Simulation summary

Task: estimate the HSE06 result for the point defect Fe_Au in AlAu in Pnma, No. 62 (doped with 6.25% iron).
Answer: mean density of states in a window of roughly ±0.4 eV centred on EF 0.210 states/eV per atom, spin polarization near the Fermi level -4.70 % and maximum site-projected spin moment 2.439 Bohr magnetons

Q: What does LDA give for the neutral point defect Zrᵢ in SnZr₂ in I4/mmm, No. 139 (27-atom supercell) (remark: doubtful: the average over energy may be far from the value at the Fermi level itself, and can even change the other way)?
A: The mean density of states in a window of roughly ±0.4 eV centred on EF is 0.810 states/eV per atom.

Q: What does PBEsol give for NiPd₂ in I4/mmm, No. 139?
A: The mean density of states in a window of roughly ±0.4 eV centred on EF is 1.481 states/eV per atom, the spin polarization near the Fermi level is -46.31 % and the maximum site-projected spin moment is 0.839 Bohr magnetons.

Task: estimate the LDA result for Sc₂SnZn₂ in C2/m, No. 12.
Answer: mean density of states in a window of roughly ±0.4 eV centred on EF 0.720 states/eV per atom

Task: estimate the BEEF-vdW result for the neutral point defect Se_Ca in CaLa₃Se₄ in Pm3̄m, No. 221 (32-atom supercell).
Answer: mean density of states in a window of roughly ±0.4 eV centred on EF 0.466 states/eV per atom

Q: What does HSE12s give for FeSb₅Zr₁₀ in C2, No. 5?
A: The mean density of states in a window of roughly ±0.4 eV centred on EF is 0.553 states/eV per atom and the maximum site-projected spin moment is 3.447 Bohr magnetons.

Q: What does r2SCAN give for the neutral point defect Hᵢ in C₃Si₁₁ in Cm, No. 8 (42-atom supercell)?
A: The mean density of states in a window of roughly ±0.4 eV centred on EF is 0.120 states/eV per atom.

Q: What does PBEsol give for the neutral point defect Vac_Ge (site 6 of 6) in C₃Ge₆Si₅ in Cm, No. 8 (28-atom supercell)?
A: The mean density of states in a window of roughly ±0.4 eV centred on EF is 0.134 states/eV per atom.

Q: What does HISS give for As substituting for N in ScZrN2 in R-3m (1 in 14)?
A: The mean density of states in a window of roughly ±0.4 eV centred on EF is 0.190 states/eV per atom.

Q: What does r2SCAN+SOC give for Co₆NbTi in Fm3̄m, No. 225?
A: The mean density of states in a window of roughly ±0.4 eV centred on EF is 0.969 states/eV per atom.

Q: What does r2SCAN+D3(BJ) give for SrZn₃ in C2/m, No. 12?
A: The mean density of states in a window of roughly ±0.4 eV centred on EF is 0.443 states/eV per atom.

Task: estimate the r2SCAN result for the point defect Pb_Ti in AlNTi₂ in P6₃/mmc, No. 194 (sublattice concentration 1/16).
Answer: mean density of states in a window of roughly ±0.4 eV centred on EF 0.419 states/eV per atom

Task: estimate the SOGGA11 result for the point defect La_Ca in As₂CaTa in R3̄m, No. 166 (sublattice concentration 1/7).
Answer: mean density of states in a window of roughly ±0.4 eV centred on EF 0.445 states/eV per atom

Task: estimate the HSE06 result for the neutral point defect Vac_Mo (14-fold site) in MoTa in P4/nmm, No. 129 (32-atom supercell).
Answer: mean density of states in a window of roughly ±0.4 eV centred on EF 0.662 states/eV per atom

Q: What does MS-PBEl give for the point defect W_Mo in Co₃MoRu₄ in Cmm2, No. 35 (sublattice concentration 1/4)?
A: The mean density of states in a window of roughly ±0.4 eV centred on EF is 0.976 states/eV per atom, the spin polarization near the Fermi level is -4.41 %, the net spin magnetic moment per cell is 13.19 Bohr magnetons and the maximum site-projected spin moment is 1.248 Bohr magnetons.

Q: What does LDA give for the neutral point defect Vac_Se (next to 3 Sn) in S₄Se₄Sn₃Ta in P2/m, No. 10 (24-atom supercell)?
A: The mean density of states in a window of roughly ±0.4 eV centred on EF is 0.285 states/eV per atom.

Q: What does r2SCAN give for the neutral point defect Cu_Y in AgCuInY in F4̄3m, No. 216 (32-atom supercell)?
A: The mean density of states in a window of roughly ±0.4 eV centred on EF is 0.377 states/eV per atom.

Q: What does r2SCAN+SOC give for Sb substituting for Bi in Pt2Bi3Te in P-3 (1 in 18)?
A: The mean density of states in a window of roughly ±0.4 eV centred on EF is 0.458 states/eV per atom.

Q: What does HSEsol give for the neutral point defect Li_Nb (site 3 of 3) in LiNb₄O₆ in Pmmm, No. 47 (33-atom supercell) (remark: doubtful: the average over energy may be far from the value at the Fermi level itself, and can even change the other way)?
A: The mean density of states in a window of roughly ±0.4 eV centred on EF is 0.144 states/eV per atom.

Task: estimate the MS-PBEl result for hexagonal Sb₂Te in P3̄m1, No. 164.
Answer: mean density of states in a window of roughly ±0.4 eV centred on EF 0.171 states/eV per atom

Q: What does r2SCAN+D3(BJ) give for AlTaSe2S2 in P-1?
A: The mean density of states in a window of roughly ±0.4 eV centred on EF is 0.135 states/eV per atom.

Q: What does r2SCAN-L give for the point defect Zr_Ti in Al₅CuTi in R3m, No. 160 (sublattice concentration 1/4)?
A: The mean density of states in a window of roughly ±0.4 eV centred on EF is 0.556 states/eV per atom.

Task: estimate the r2SCAN result for the point defect Al_Ga (16-fold site) in Ga₃N₂Y₇ in P2/m, No. 10 (sublattice concentration 1/6).
Answer: mean density of states in a window of roughly ±0.4 eV centred on EF 0.398 states/eV per atom

Task: estimate the r2SCAN+D3(BJ) result for the point defect Br_Se (site 3 of 4) in Pt₅Se₈Te₂ in P3̄m1, No. 164 (sublattice concentration 1/24).
Answer: mean density of states in a window of roughly ±0.4 eV centred on EF 0.274 states/eV per atom